Calculated properties

## tetragonal KMgSb (P4/nmm), (001)-plane biaxial strain: -4.5%, cell clamped out of plane
DFT (LDA) results
static permittivity: 10.9

## InGaAl2N4 (Pm)
DFT (PBEsol) results
calculated smallest direct gap: 1.825 eV

## tetragonal aluminum antimonide (P4/mmm)
DFT (LDA) results
remark: doubtful
density of states within about 0.2 eV of the Fermi level: 0.498 states/eV per atom
mean Fermi velocity: 9.324 10⁵ m/s

## MgZn2S2Se (P3m1), at 4 GPa
DFT (PBE) results
change in volume: -5.696 %

## hexagonal Mn3Sn (P6_3/mmc), FM state
LAK results
remark: doubtful
volume: 18.0 Å³/atom

## PbCd3Te4 (R3m)
DFT (PBE) results
volume: 39.1 Å³/atom

## MnFeGe (P63/mmc), +0.5% biaxial strain in the (0001) plane
DFT (LDA) results
net moment: 0.84 μB/atom

## monoclinic Y3Sc2Ga3N8 (Cm), at the lattice parameters of Y3Sc2In3N8
DFT (LDA) results
mean electron mass: 0.49 m_e

## cubic AgAl5S8 (F-43m)
RPBE results
volume: 19.4 Å³/atom

## rhombohedral ScGa2AlO6 (R3)
DFT (PBE) results
remark: without LO-TO splitting
top optical phonon: 652 cm-1

## monoclinic HfVO4 (Pc), ε_biax = +0.75% in the (010) plane
SevenNet-0 (machine-learned potential) results
energy relative to the unstrained cell: 0.849 meV/atom
mean in-plane stress, positive in tension: 1.688 GPa

## MoVS4, free-standing 2D crystal, +0.8% in-plane uniaxial strain perpendicular to the shortest lattice vector
DFT (PBEsol) results
transverse strain in the plane: -0.190 %

## tetragonal Tl-2201 (I4/mmm)
DFT (LDA) results
net moment: 0.00 μB/atom

## tetragonal HfTiZr2O8 (I-42m), ε_biax = +0.75% in the (001) plane
DFT (r2SCAN) results
volume: 11.1 Å³/atom

## SnSi5 (P3m1), +2.4% biaxial strain in the (0001) plane, other dimensions held
hybrid DFT (HSE06) results
calculated smallest direct gap: 0.880 eV

## monoclinic HfZrGe2Si2 (C2)
DFT (PBEsol) results
density of states within about 0.2 eV of the Fermi level: 0.324 states/eV per atom